First-principles data

A Ti-for-Sc substitution in B2 AlSc (1/16 substitution) was studied in DFT-r2SCAN, where its lattice parameter a equals 3.359 Å, its mean dopant-site bond length (CN = 8) equals 2.851 Å and its ΔV$_{atom}$/V$_{atom}$ equals -1.123 %.
A (11-20) film of CdHgTe2 (about 7 Å thick ({110} on the underlying cubic axes)) was studied in DFT-PBE, where its lattice parameter a equals 8.103 Å, its b-axis lattice constant equals 8.116 Å, its ⟨d$_{NN}$⟩ equals 2.820 Å and its thickness t measured between outermost atomic centres equals 5.104 Å.
TaNbN [P31m] was studied in DFT-PBE, where its lattice parameter a equals 5.314 Å and its lattice parameter c equals 4.973 Å.
Within DFT-PBEsol, an Au-for-Zn substitution (site 4 of 5) in ordered ZnS$_{0.8}$Se$_{0.2}$ [Cm] (1/15 substitution) is found to have a lattice parameter a of 12.76 Å, a b-axis lattice constant of 3.824 Å, a lattice parameter c of 9.394 Å, a mean dopant-site bond length (CN = 4) of 2.438 Å and a ΔV$_{atom}$/V$_{atom}$ of 0.562 %.
Within DFT-r2SCAN, a Zr-for-Ti substitution in VTiHfN$_3$ [P$\bar{3}$m1] (dopant: Zr, 16.7%) is found to have a lattice parameter a of 3.082 Å, a lattice parameter c of 14.74 Å, a mean dopant-site bond length (CN = 6) of 2.218 Å and a ΔV$_{atom}$/V$_{atom}$ of 1.558 %.
ordered PdSe$_{1.5}$S$_{0.5}$ [P2$_1$] was studied in rVV10, where its lattice parameter a equals 5.849 Å, its b-axis lattice constant equals 7.558 Å, its lattice parameter c equals 5.946 Å and its conventional unit cell angle β equals 90.30 degrees.
A Bi-for-Sb substitution in cuprostibite (dicopper antimonide) (1/8 substitution) was studied in DFT-PBE, where its lattice parameter a equals 4.045 Å, its lattice parameter c equals 6.187 Å, its mean dopant-site bond length (CN = 9) equals 2.862 Å and its ΔV$_{atom}$/V$_{atom}$ equals 1.244 %.
Within DFT-PBE, a Te-for-Se substitution in Cu$_3$Se$_2$ [Cm] (1/12 substitution) is found to have a lattice parameter a of 9.107 Å, a b-axis lattice constant of 9.044 Å, a lattice parameter c of 4.410 Å, a mean dopant-site bond length (CN = 6) of 2.612 Å and a ΔV$_{atom}$/V$_{atom}$ of 1.442 %.
ordered Hf$_{0.5}$Ti$_{0.5}$O$_2$ [P2$_1$/m] was studied in DFT-PBE, where its lattice parameter a equals 6.054 Å, its b-axis lattice constant equals 3.637 Å and its lattice parameter c equals 6.995 Å.
Within DFT-PBE, a Cu-for-Mn substitution in β-manganese pyrovanadate (1/6 substitution) is found to have a lattice parameter a of 6.623 Å, a b-axis lattice constant of 8.574 Å, a lattice parameter c of 5.065 Å, a mean dopant-site bond length (CN = 6) of 2.283 Å and a ΔV$_{atom}$/V$_{atom}$ of 0.005 %.
A (100) film of RbAuS (about 10 Å thick) was studied in DFT-PBEsol, where its lattice parameter a equals 6.592 Å, its b-axis lattice constant equals 8.128 Å, its ⟨d$_{NN}$⟩ equals 2.646 Å and its thickness t measured between outermost atomic centres equals 6.609 Å.
AgLaF$_4$ [R$\bar{3}$m] was studied in DFT-PBEsol, where its lattice parameter a equals 4.146 Å, its lattice parameter c equals 19.38 Å, its volumetric mass density equals 5.572 g cm⁻³, its ⟨d$_{NN}$⟩ equals 2.388 Å and its minimum interatomic distance equals 2.283 Å.
A P-for-Si substitution in distrontium silicide [Pnma] (dopant: P, 12.5%) was studied in DFT-PBEsol, where its lattice parameter a equals 7.930 Å, its b-axis lattice constant equals 5.069 Å, its lattice parameter c equals 9.499 Å, its mean dopant-site bond length (CN = 9) equals 3.360 Å and its ΔV$_{atom}$/V$_{atom}$ equals -0.891 %.
Within DFT-r2SCAN, an As-for-Ge substitution (site 1 of 3) in SnSi$_5$C$_3$Ge$_3$ [P1] (1/6 substitution) is found to have a lattice parameter a of 3.563 Å, a b-axis lattice constant of 6.205 Å, a lattice parameter c of 9.482 Å, a mean dopant-site bond length (CN = 4) of 2.362 Å and a ΔV$_{atom}$/V$_{atom}$ of -0.217 %.
ordered Sc$_{0.5}$Al$_{0.5}$N [R$\bar{3}$m] was studied in DFT-PBE, where its lattice parameter a equals 3.049 Å, its lattice parameter c equals 29.81 Å, its volumetric mass density equals 4.148 g cm⁻³, its ⟨d$_{NN}$⟩ equals 2.138 Å and its minimum interatomic distance equals 2.092 Å.
Within DFT-PBEsol, a Sc-for-Al substitution (site 2 of 6) in ordered Ga$_{0.25}$Al$_{0.75}$N [Pm] (1/12 substitution) is found to have a lattice parameter a of 5.061 Å, a b-axis lattice constant of 3.156 Å, a lattice parameter c of 10.93 Å, a mean dopant-site bond length (CN = 4) of 2.042 Å and a ΔV$_{atom}$/V$_{atom}$ of 2.043 %.
CoFeB [Fmmm] was studied in DFT-PBEsol, where its lattice parameter a equals 4.134 Å, its b-axis lattice constant equals 6.944 Å and its lattice parameter c equals 7.123 Å.
Within r2SCAN+D3(BJ), WSeTe [P63mc] is found to have a lattice parameter a of 3.414 Å and a lattice parameter c of 13.56 Å.
Within DFT-PBEsol, In substituting for Ge (site 6 of 6) in Sn2Ge3 [Cm] (1 in 18) is found to have a lattice parameter a of 14.22 Å, a b-axis lattice constant of 4.260 Å, a lattice parameter c of 10.50 Å, a mean dopant-site bond length (CN = 4) of 2.676 Å and a ΔV$_{atom}$/V$_{atom}$ of 1.250 %.
A Li-for-Cu substitution in CuAl$_2$ [P$\bar{3}$m1] (+2% equibiaxial strain in (0001) ∥ cubic {111}, replacing 1 in every 9) was studied in DFT-PBEsol, where its lattice parameter a equals 2.889 Å, its lattice parameter c equals 6.145 Å, its mean dopant-site bond length (CN = 12) equals 2.742 Å and its ΔV$_{atom}$/V$_{atom}$ equals 0.739 %.
Within DFT-PBEsol, Al$_3$ScO$_6$ [Cm] is found to have a lattice parameter a of 10.78 Å, a b-axis lattice constant of 2.925 Å and a lattice parameter c of 6.343 Å.
Ti$_2$LaKO$_6$ [P4/mmm] was studied in DFT (LDA), where its lattice parameter a equals 3.852 Å and its lattice parameter c equals 7.747 Å.
HgCeO$_3$ [R32] was studied in DFT (LDA), where its lattice parameter a equals 5.688 Å and its lattice parameter c equals 16.08 Å.
Within DFT-PBEsol, ordered Si$_{0.5}$Ge$_{0.5}$ [Cm] is found to have a lattice parameter a of 6.804 Å, a b-axis lattice constant of 11.78 Å and a lattice parameter c of 3.938 Å.
rock-salt cesium chloride was studied in DFT-PBE, where its lattice parameter a equals 7.076 Å. Measurements on CsCl (Fm-3m) find a = 7.11 Å (β (B1, rock-salt), high-temperature phase, above 730 K).
Within DFT-PBE, ordered Si$_{0.5}$Sn$_{0.5}$ [R3m] is found to have a lattice parameter a of 4.271 Å and a lattice parameter c of 42.41 Å.
Ba substituting for K in KLiTa2O6 [R3] (1 in 4) was studied in DFT-PBEsol, where its lattice parameter a equals 5.601 Å, its lattice parameter c equals 13.94 Å and its mean dopant-site bond length (CN = 12) equals 2.804 Å.
wurtzite CdS [P63mc] was studied in DFT-PBEsol, where its lattice parameter a equals 4.130 Å, its lattice parameter c equals 6.721 Å, its volumetric mass density equals 4.833 g cm⁻³, its ⟨d$_{NN}$⟩ equals 2.525 Å and its mean bond length at the Cd site for 4-fold coordination equals 2.526 Å. As measured, it has a = 4.14, c = 6.75 Å (wurtzite) and a density of 4.82 g/cm³ (hexagonal, 298 K).
As substituting for Si (next to 4 Co) in Co3NiSi8 [Pmmm] (1 in 16) was studied in DFT-PBE, where its lattice parameter a equals 3.824 Å, its b-axis lattice constant equals 5.391 Å, its lattice parameter c equals 7.605 Å, its mean dopant-site bond length (CN = 4) equals 2.344 Å and its ΔV$_{atom}$/V$_{atom}$ equals 1.241 %.
Within DFT-PBEsol, a Zn-for-In substitution in InScO$_3$ [R3c] (1/8 substitution) is found to have a lattice parameter a of 5.390 Å, a lattice parameter c of 14.41 Å, a mean dopant-site bond length (CN = 6) of 2.141 Å and a ΔV$_{atom}$/V$_{atom}$ of -0.932 %.
A 2D sheet of InBi$_2$SbTe$_3$Se$_3$ was studied in DFT-PBE, where its lattice parameter a equals 4.219 Å, its b-axis lattice constant equals 7.425 Å and its thickness t measured between outermost atomic centres equals 7.374 Å.
Within DFT-PBEsol, a N-for-O substitution in cubic strontium titanate [Pm$\bar{3}$m] (dopant: N, 16.7%) is found to have a lattice parameter a of 3.913 Å, a mean dopant-site bond length (CN = 2) of 1.984 Å and a ΔV$_{atom}$/V$_{atom}$ of 1.993 %.